{"compound": "OSG network (SiCOH) of composition Si₃₂C₁₆O₄₈H₃₂ whose bridging units are 25% CH₂", "system": "reaction Si-C + HBr → Si-Br + H-C of one molecule with one Si-C bond, single site chosen for a low-energy transition state: bond length 1.87 Å, Si under attack with 2 O and 2 C neighbors, departing C with 2 H and 2 Si neighbors and angles to the bond of 108°, 108° and 120°", "method": "r2SCAN+rVV10", "remark": "this method missed its lab check on reaction energies; the glass is a bond-switching model", "ΔG of reaction at 25 °C, 1 bar per gas [eV]": 0.73, "ΔG of reaction at 400 °C, 1 bar per gas [eV]": 1.29, "ΔG of reaction at 900 °C, 1 bar per gas [eV]": 2.02}
{"compound": "a-GeSe₂", "system": "reaction Se-Se + HBr → Se-Br + H-Se of one molecule with one Se-Se bond, at one 2.34 Å bond picked for a low transition state and for a low product, with the attacked Se bonded to 1 Se and 1 Ge, and the leaving Se to 1 Se and 1 Ge at an angle of 101° to the bond", "method": "r2SCAN+rVV10", "remark": "this method missed its lab check on reaction energies; a learned potential made the glass; counted from a lower form of the glass", "ΔG of reaction at 25 °C, 1 bar per gas [eV]": 0.35, "ΔG of reaction at 400 °C, 1 bar per gas [eV]": 0.89, "ΔG of reaction at 900 °C, 1 bar per gas [eV]": 1.57}
{"compound": "a-LaAlO₃", "system": "reaction Al-O + CH3OH → Al-OCH3 + H-O of one molecule with one Al-O bond, at one 1.78 Å bond picked for a low transition state and for a low product, with the attacked Al bonded to 4 O, and the leaving O to 3 Al and 1 La at angles of 91°, 92° and 175° to the bond", "method": "r2SCAN+rVV10", "remark": "this method missed its lab check on reaction energies; a learned potential made the glass; other bonds change too; the search is unsure in glasses with a metal; the attacked bond doesn't fully break", "ΔG of reaction at 25 °C, 1 bar per gas [eV]": 0.06, "ΔG of reaction at 400 °C, 1 bar per gas [eV]": 0.83, "ΔG of reaction at 900 °C, 1 bar per gas [eV]": 1.82}
{"compound": "amorphous Si₂₈B₂₄N₅₄C₈H₁₀ cell representing SiBCN with 8 at.% H", "system": "reaction B-N + HBr → B-Br + H-N of one molecule with one B-N bond, one B–N bond (1.45 Å, chosen for a low saddle-point energy), B under attack 3-fold coordinated by N, leaving N shared by 1 H and 2 B at 104° and 118° to the bond", "method": "r2SCAN+rVV10", "remark": "this method missed its lab check on reaction energies; the glass is a bond-switching model; this glass's gap and easiest reactions may be those of defects; the molecule splits at another bond first; the attacked bond doesn't fully break", "ΔG of reaction at 25 °C, 1 bar per gas [eV]": -0.95, "ΔG of reaction at 400 °C, 1 bar per gas [eV]": -0.33, "ΔG of reaction at 900 °C, 1 bar per gas [eV]": 0.48}